Calculated properties

spinel cadmium aluminate by DFT (PBE) => mass density 5.025 g/cm^3, average nearest-neighbor distance 1.986 Å, lattice parameter a 8.477 Å, average distance from the Al site to its 6 nearest neighbors 1.961 Å
Sn2GeC (space group P-4m2) by DFT (PBEsol) => lowest q = 0 optical phonon frequency ν_opt (minus sign if imaginary) 69.34 cm-1